Task: estimate the DFT (r2SCAN) result for MgMn4GaC2 [P-6m2].
Answer: density of electronic states at εF 0.30 per eV per atom

Task: estimate the DFT (r2SCAN) result for BaAg2Al6 [P4/mmm].
Answer: density of electronic states at εF 0.29 per eV per atom

Task: estimate the r2SCAN+rVV10 result for Tl2CeU2Se6 [C2/m].
Answer: density of electronic states at εF 0.17 per eV per atom

Q: What does DFT (r2SCAN) give for La2Pd4Sn3Sb [P-4m2]?
A: The density of electronic states at εF is 0.58 per eV per atom.